Task: estimate the r²SCAN result for orthorhombic Ba-Mg-In-Al compound BaMgInAl<sub>2</sub> [Imm2, No. 44].
Answer: electronic DOS at the Fermi energy 0.35 per eV per atom

Task: estimate the r2SCAN+rVV10 result for trigonal ZrPoS [P3m1, No. 156].
Answer: Zr 4d partial density of states at the Fermi level per eV per Zr atom 0.52, Po 6p partial density of states at the Fermi level per eV per Po atom 0.085 and S 3p partial density of states at the Fermi level per eV per S atom 0.12